Computed values

Crystal  System  Functional  ⟨Z*⟩ of B [e]  ⟨Z*⟩ of Hf [e]  ⟨Z*⟩ of Zr [e]  ⟨Z*⟩ of O [e]
polar o-Hf₀.₅Zr₀.₅O₂ with 12.5% of the cations replaced by B and 3.12% of the O sites left vacant as compensation  stress-free, Hf₁₄Zr₁₄B₄O₆₂ SQS supercell, one configuration  r2SCAN+rVV10  2.42  5.12  5.19  -2.49